Simulation summary

Task: estimate the DFT-PBE result for Al4P3Sb in Amm2.
Answer: density 2.914 g/cm³, mean distance to the nearest neighbour 2.423 Å, lattice constant a 4.017 Å, lattice constant b 8.049 Å, lattice constant c 11.37 Å and mean distance from the Al site to its 4 nearest neighbours 2.465 Å

Task: estimate the DFT-PBEsol result for MgCoO<sub>2</sub> in Pmn2<sub>1</sub> (remark: not the ground state).
Answer: density 3.965 g/cm³, mean distance to the nearest neighbour 1.928 Å, lattice constant a 3.239 Å, lattice constant b 5.476 Å, lattice constant c 5.441 Å and mean distance from the Co site to its 4 nearest neighbours 1.958 Å

Task: estimate the DFT-PBEsol result for AuNi in P4/nmm.
Answer: density 15.48 g/cm³, mean distance to the nearest neighbour 2.514 Å, lattice constant a 2.794 Å, lattice constant c 7.025 Å and mean distance from the Ni site to its 12 nearest neighbours 2.608 Å

Task: estimate the PBE+D3(BJ) result for rocksalt ZnSe.
Answer: density 6.471 g/cm³, mean distance to the nearest neighbour 2.646 Å, lattice constant a 5.291 Å and shortest distance from Zn to another atom 2.646 Å
Measurements on ZnSe (F-43m) find a density of 5.26 g/cm³ (300 K).

Q: What does DFT-r2SCAN give for Cr<sub>3</sub>Si in Pm-3n (under biaxial strain of +2% in the (110) plane)?
A: The density is 6.652 g/cm³, the mean distance to the nearest neighbour is 2.313 Å, the shortest distance from Cr to its first shell of neighbours is 2.244 Å, the longest distance from Cr to its first shell of neighbours is 2.790 Å and the strain normal to the (110) plane is -1.259 %.
As measured, unstrained Cr3Si (Pm-3n) has a density of 6.45 g/cm³.

Q: What does DFT-PBEsol give for Sr<sub>2</sub>AlNbO<sub>6</sub> in P4/mmm?
A: The density is 5.453 g/cm³, the mean distance to the nearest neighbour is 2.075 Å, the lattice constant a is 3.917 Å, the lattice constant c is 7.765 Å and the mean distance from the Al site to its 6 nearest neighbours is 1.949 Å.

Task: estimate the DFT (LDA) result for FeIn<sub>2</sub>TiO<sub>6</sub> in P-6m2.
Answer: density 6.354 g/cm³, mean distance to the nearest neighbour 1.961 Å, lattice constant a 3.296 Å, lattice constant c 11.93 Å and mean distance from the Fe site to its 5 nearest neighbours 1.909 Å

Q: What does DFT-PBE give for CoTe in P6<sub>3</sub>/mmc?
A: The density is 8.838 g/cm³, the mean distance to the nearest neighbour is 2.617 Å, the lattice constant a is 3.909 Å, the lattice constant c is 5.296 Å and the mean distance from the Co site to its 8 nearest neighbours is 2.625 Å.
In experiments on CoTe (P63/mmc), the density is 8.77 g/cm³ (B8) and a = 3.89 Å (NiAs type, nominal composition).

Task: estimate the DFT-PBEsol result for Hf<sub>4</sub>SnO<sub>10</sub> in C2/m.
Answer: density 10.33 g/cm³, mean distance to the nearest neighbour 2.171 Å, lattice constant a 11.86 Å, lattice constant b 3.539 Å, lattice constant c 8.767 Å and β of the conventional cell 119.8 °

Task: estimate the DFT-PBE result for HfWSiGe in Pmmm.
Answer: density 11.59 g/cm³, mean distance to the nearest neighbour 2.662 Å, lattice constant a 3.430 Å, lattice constant b 4.073 Å, lattice constant c 4.749 Å and mean distance from the W site to its 12 nearest neighbours 2.907 Å

Task: estimate the DFT-PBEsol result for LiAu<sub>3</sub>O<sub>2</sub> in R-3m.
Answer: density 11.02 g/cm³, mean distance to the nearest neighbour 1.927 Å, lattice constant a 6.591 Å, lattice constant c 7.569 Å and mean distance from the Au site to its 2 nearest neighbours 2.025 Å

Task: estimate the DFT-PBEsol result for LaAl<sub>3</sub>C<sub>3</sub> in P6<sub>3</sub>/mmc.
Answer: density 4.563 g/cm³, mean distance to the nearest neighbour 2.132 Å, lattice constant a 3.473 Å, lattice constant c 17.83 Å and mean distance from the La site to its 6 nearest neighbours 2.683 Å